DFT results

Compound, Space group, System, Functional, Remark, Result
Ba3CaPdO6, R-3c, conduction electrons, r2SCAN+SOC, "The electrons are so heavy that they may hop rather than move in bands, which the calculation assumes", thermoelectric power (TEP) at 600 K with doping of 1e+18 per cubic centimetre -812 uV/K; thermoelectric power (TEP) at 600 K with doping of 1e+19 per cubic centimetre -614 uV/K; thermoelectric power (TEP) at 600 K with doping of 1e+20 per cubic centimetre -416 uV/K; thermoelectric power (TEP) at 600 K with doping of 1e+21 per cubic centimetre -216 uV/K
Cu2HgIn2S5, Cm, electrons, r2SCAN+SOC, "The undoped crystal's own electrons and holes change the coefficient by 10 μV/K or more up to 10¹⁸ per cm³ at 300 K, up to 10¹⁹ at 600 K and up to 10¹⁹ at 900 K, and the second set's often at heavier doping and lower temperature too. Those values hang on the gap, and on giving electrons and holes the same relaxation time. r2SCAN usually makes a gap too narrow. HSE06 gives these bands a gap of 0.75 eV", thermoelectric power (TEP) at 600 K with doping of 1e+18 per cubic centimetre -58 uV/K; thermoelectric power (TEP) at 600 K with doping of 1e+19 per cubic centimetre -80 uV/K; thermoelectric power (TEP) at 600 K with doping of 1e+20 per cubic centimetre -51 uV/K
AgBO2, I-42d, conduction electrons, HSE06+SOC, -, thermoelectric power (TEP) at 600 K with doping of 1e+18 per cubic centimetre -490 uV/K; thermoelectric power (TEP) at 600 K with doping of 1e+19 per cubic centimetre -295 uV/K; thermoelectric power (TEP) at 600 K with doping of 1e+20 per cubic centimetre -122 uV/K
In3AsP2, Cc, free holes, HSE06+SOC, -, thermoelectric power (TEP) at 600 K with doping of 1e+18 per cubic centimetre 586 uV/K; thermoelectric power (TEP) at 600 K with doping of 1e+19 per cubic centimetre 389 uV/K; thermoelectric power (TEP) at 600 K with doping of 1e+20 per cubic centimetre 209 uV/K; thermoelectric power (TEP) at 600 K with doping of 1e+21 per cubic centimetre 82 uV/K